First-principles data

## TiVO3 in R3c, (11-20) surface
r2SCAN results
remark: on (11−20), C next to V, O to Ti and V
EFS(CO2 dissociation, adjacent fragments, r²SCAN): -2.01 eV

## PmCu3 in P63/mmc
r2SCAN results
shear modulus G: 27 GPa
E: 74 GPa

## Hf7Se in #225
r2SCAN results
magnetic moment: 0.0 μB per atom

## FeTi2Hf8Sb5 in #97
r2SCAN results
theoretical density: 11.24 g/cm^3
energy relative to competing phases: -10 meV atom⁻¹
atomization energy per atom: 5.40 eV atom⁻¹
density of states at the Fermi level: 0.66 per eV per atom

## (116) Ag2PtY3 surface in #123
r2SCAN results
surface energy γ: 1.1 J m⁻²

## Ga3SiCN3 in #156
r2SCAN results
theoretical density: 5.47 g/cm^3
energy relative to competing phases: 75 meV atom⁻¹
atomization energy per atom: 4.97 eV atom⁻¹

## BaCu2Te2 in Pnma
HSE06 with spin-orbit coupling where it matters, at 300 K results
hole density-of-states effective mass (HSE06): 0.44 m_0

## (100) Cr12SrBa17S36 surface in #5
r2SCAN results
surface energy γ: 0.7 J m⁻²

## Ru3NiAs6P2 in #10
r2SCAN results
theoretical VBM–CBM gap: 0.0 eV

## BaSb2O6 (barium antimonate) in #162
r2SCAN results
surface oxygen vacancy formation energy: 3.38 eV

## Pd5S2 in #15
r²SCAN+rVV10 results
elongation of the Wulff shape: 1.09
flatness of the Wulff construction: 1.133
area fraction of the dominant facet family in the Wulff shape: 19 %
mean specific surface energy of the Wulff polyhedron: 1.02 J m⁻²
energy of formation for a particle 5 nanometres in size: -0.131 eV atom⁻¹
sphericity of the equilibrium crystal shape: 0.95

## PbCs2Te2 in #14
r2SCAN results
mean atomic volume: 51 A^3/atom

## (10-11) AlB2-type zirconium diboride surface in #191
BEEF-vdW, on RPBE's structures results
ΔE_ads of H* (DFT, BEEF-vdW): -0.99 eV
adsorption energy ΔE_ads of OH calculated with the BEEF-vdW functional: -1.74 eV
ΔE_H* − ΔE_OH* (BEEF-vdW): 0.74 eV

## M'-type yttrium tantalate
r²SCAN (on a learned potential's structures, which DFT didn't relax again where its forces were small, with any size correction from that potential's own relaxations) results
remark: here with no correction for the supercell's size
activation barrier for oxygen vacancy migration in three dimensions: 2.17 eV

## Mg15Hf48GeN16 in Fmm2
PBEsol results
theoretical density: 11.07 g/cm^3
energy relative to competing phases: 95 meV atom⁻¹
density of states at the Fermi level: 0.57 per eV per atom

## Ga2Te3 (gallium(III) telluride) in #9
r2SCAN results
shear modulus G: 18 GPa
E: 45 GPa

## ThGe2 in Cmmm, (131) surface
r²SCAN+rVV10 results
surface energy γ: 1.3 J m⁻²

## WYN2 in #194
r2SCAN results
mean atomic volume: 12 A^3/atom

## (110) ZnCuAgGeSe4 surface in #82
r²SCAN+rVV10 results
surface energy γ: 0.7 J m⁻²

## Ba3Sn2O7 in I4/mmm
r2SCAN results
optical dielectric constant calculated with r2SCAN: 4.12

## Rh3SmGe2 in #74
r2SCAN results
shear modulus G: 86 GPa
E: 219 GPa

## (001) Fe5B2P surface in #140
r2SCAN results
ΔE_ads(COOH) at the r²SCAN level: -0.99 eV
ΔE_ads(HCOO) at the r²SCAN level: -1.53 eV
r2SCAN adsorption energy difference (COOH minus HCOO): 0.547 eV

## Bi(N3)3 in P-1, (010) surface, against: Si
band alignment in DD-RSH-CAM (as a correction to r²SCAN+rVV10) results
barrier for electrons from silicon by DD-RSH-CAM: 0.28 eV
barrier for holes from silicon by DD-RSH-CAM: 2.39 eV
limiting barrier from silicon by DD-RSH-CAM: 0.28 eV

## ZnBa4 in #139
r²SCAN+rVV10 results
mean atomic volume: 51 A^3/atom

## (100) Tl8Ti8W7O40SF8 surface in #5
r2SCAN results
remark: perhaps lowered by a distortion
surface energy γ: 0.6 J m⁻²

## Ga3Y5 in #15
r2SCAN results
ΔHf: -0.6 eV atom⁻¹

## CdSb-type zinc monoarsenide
r²SCAN+rVV10 results
theoretical density: 6.08 g/cm^3
energy relative to competing phases: 7 meV atom⁻¹
atomization energy per atom: 2.56 eV atom⁻¹

## Ca5Ge2N6 in C2/c, (11-2) surface
r²SCAN+rVV10 results
surface energy γ: 1.1 J m⁻²

## IrGdGe in #62
r²SCAN, from the Fermi surface results
⟨ωp⟩: 2.29 eV

## Ni27Si36N in Cm, no spin
r2SCAN results
mean atomic volume: 13 A^3/atom

## CsNa2AuS2 in Pnnm
r²SCAN+rVV10 results
theoretical VBM–CBM gap: 2.4 eV

## Fe31P in #225
r2SCAN results
theoretical density: 7.86 g/cm^3
energy relative to competing phases: 3 meV atom⁻¹
atomization energy per atom: 4.66 eV atom⁻¹
density of states at the Fermi level: 0.66 per eV per atom